Si(110) covered with hydrogen except at the reacting site, band of the Si-H stretch of SiH bonded to three Si (one mode per cell) at the reacting site after the step SiH2Cl2(g) → SiHCl2* + H* (at two bonded surface atoms (bare Ge and bare Ge)), 1.3 nm² cell by PBEsol (remark: not checked against measurements; the product may have lower forms) -> infrared intensity (per cell, field normal to the surface) 7.4 km/mol
a-SiO₂ with 4.1 surface OH sites per nm², band of the Si-O stretch of OH bonded to Si (mixed with the motion of the slab's own bonds; 4 modes per cell) at the reacting site before the step O-H* + SiMe2(NMe2)2 → O-SiMe(NMe2)2* + CH4, 1.5 nm² cell by PBEsol (remark: not checked against measurements; one small patch, and a learned potential made the glass) -> infrared intensity (per cell, field normal to the surface) 230 km/mol
β-Si₃N₄(0001) with 6.0 NH₂/nm² and 6.0 NH/nm², band of the rock of NH2 bonded to Si (the lower in wavenumber of 2 such; 2 modes per cell) at the reacting site after the step N-H* + MoF6 → N-MoF5* + HF, 1.5 nm² cell by PBEsol (remark: not checked against measurements; the product may have lower forms; less sure, as it couples to atoms that were held; rough, from few k-points) -> infrared intensity (per cell, summed over both in-plane directions) 280 km/mol
hydroxylated monoclinic HfO2(-111), with 2.3 terminal OH and 2.3 bridging OH per nm², band of the antisymmetric W-F stretch of F bonded to W (one mode per cell) at the reacting site after the step O-H* + WF6 → O-WF5* + HF, 1.3 nm² cell by PBEsol (remark: not checked against measurements; the product may have lower forms) -> infrared intensity (per cell, field normal to the surface) 0.3 km/mol